Computed values

| crystal | system | functional | remark | vacancy binding energy, E_b, with a neighbouring Ta vacancy (positive if attractive) [eV] | jump barrier into an adjacent tantalum vacancy [eV] | vacancy-hop activation energy relative to Ta self-diffusion (migration barrier difference minus binding energy) [eV] |
|---|---|---|---|---|---|---|
| In_Ta substitutional defect in amorphous Ta50C25N25 | arithmetic mean over sites | DFT (r2SCAN) | not checked against measurements; a learned potential made the glass; only 1 site gave a value; sites were chosen for an easy hop of the host's atom | 0.66 | 0.17 | -2.24 |